First-principles data

RPBE//rev-vdW-DF2 run on elementary step CH₃NCCH* + * → CH₃N* + CHC* on Al-terminated RuAl(100) (remark: not checked against measurements) finished: reaction energy for separately adsorbed reactants and products = 0.67 eV
r²SCAN+rVV10 run on substrate-free HfO₂ film 8 cation layers thick, cut parallel to the (1̄01) plane of the monoclinic P21/c crystal, 4 H₂O adsorbed on each surface per 35 Å² cell (remark: not checked against measurements) finished: mean nearest-neighbor cation–anion distance in cation layer 1 from the surface (two-face average) = 2.129 angstrom, mean nearest-neighbor cation–anion distance in cation layer 2 from the surface (two-face average) = 2.126 angstrom, mean nearest-neighbor cation–anion distance in cation layer 3 from the surface (two-face average) = 2.125 angstrom, mean nearest-neighbor cation–anion distance in cation layer 4 from the surface (two-face average) = 2.125 angstrom
r²SCAN-D4/SMD//B3LYP-D4 run on aqueous cleavage of the Hf-O bond of Hf(OH)3-OTi(OH)3 (a cluster model of doped or mixed HfO2) by H3PO4, with 3 extra explicit water molecules and 1 M etchant, route where the new group first attaches to the metal (remark: this method missed its lab check; includes the metal's uptake of water; the metal may hold too few waters; forms with a further bridge, which can be much lower, were left out) finished: relative free energy of the product complex (PC) at 25 °C, with the sum of the isolated reactants set to zero = -73.6 kJ mol⁻¹
DFT-r2SCAN run on scandium trialuminide (Pm3̄m), free-standing 0.71 nm thick (111) film, 3 atomic layers thick, top surface covered by an ordered chlorine overlayer at 3.5 atoms nm⁻², T = 300 K, current ∥ [101̄] (remark: not checked against measurements) finished: width-normalized ballistic conductance = 2.67 G₀/nm, Sharvin conductance per unit cross section GSh/A = 0.292 ×10¹⁵ S/m², ballistic conductance per unit area normalised by its bulk value = 0.512, CRTA conductivity divided by the bulk value at identical τ = 0.243